Calculated properties

* Si(110) with a monolayer of H (one on each outermost Si atom), etch step (*Si)Si(OH)3 + H2O(g) → *SiH + Si(OH)4(g) (H2O breaking the last Si-Si back bond; once the site has reacted with 2 H2O), lateral cell size: 1.25 nm²: transition-state theory on rev-vdW-DF2//r2SCAN+rVV10 (remark: r2SCAN+rVV10 missed its lab check on barriers) log10 of the elementary-step rate per free surface site in s⁻¹ from the gas at p = 1 Torr and T = 25 °C -11.3, log10 of the elementary-step rate per free surface site in s⁻¹ from the gas at p = 1 Torr and T = 250 °C -5.8, log10 of the elementary-step rate per free surface site in s⁻¹ from the gas at p = 1 Torr and T = 600 °C -2.8, decadic logarithm of the barrier-crossing rate constant in s⁻¹ from the adsorbed state at 25 °C -7.8, decadic logarithm of the barrier-crossing rate constant in s⁻¹ from the adsorbed state at 250 °C 0.5, decadic logarithm of the barrier-crossing rate constant in s⁻¹ from the adsorbed state at 600 °C 4.9
* non-crystalline SiO2 bearing 4.1 fluorine atoms per nm², etch step (*O)3SiF + FNO(g) → (*O)2SiF2 + *ONO (FNO breaking the Si-O back bond), central Si with r(Si–F) = 1.56 Å and r(Si–O) = 1.61, 1.62, 1.64 Å before reaction, scissile bond 1.64 Å, A_cell = 1.45 nm²: transition-state theory on RPBE//r2SCAN+rVV10 (remark: r2SCAN+rVV10 missed its lab check on barriers; a lower path may exist; one patch of a glass that a learned potential made; one site of one small amorphous model; the surface is metastable, as it has a lower form) log10 of the elementary-step rate per free surface site in s⁻¹ from the gas at p = 1 Torr and T = 25 °C -16.2, log10 of the elementary-step rate per free surface site in s⁻¹ from the gas at p = 1 Torr and T = 250 °C -8.7, log10 of the elementary-step rate per free surface site in s⁻¹ from the gas at p = 1 Torr and T = 600 °C -4.5
* dimerized Ge(100)-(2×1) with one terminal Ge-H bond per dimer atom, etch step (*Ge)2(*GeH)Ge• + CH3Cl(g) → (*Ge)2(*GeH)GeCl + CH3(g) (the dangling bond taking Cl from CH3Cl), lateral cell size: 1.28 nm²: transition-state theory on rev-vdW-DF2//r2SCAN+rVV10 (remark: r2SCAN+rVV10 missed its lab check on barriers; semilocal DFT tends to lower or remove radicals' barriers) log10 of the elementary-step rate per free surface site in s⁻¹ from the gas at p = 1 Torr and T = 25 °C -0.1, log10 of the elementary-step rate per free surface site in s⁻¹ from the gas at p = 1 Torr and T = 250 °C 1.5, log10 of the elementary-step rate per free surface site in s⁻¹ from the gas at p = 1 Torr and T = 600 °C 2.7, decadic logarithm of the barrier-crossing rate constant in s⁻¹ from the adsorbed state at 25 °C 5.9, decadic logarithm of the barrier-crossing rate constant in s⁻¹ from the adsorbed state at 250 °C 8.8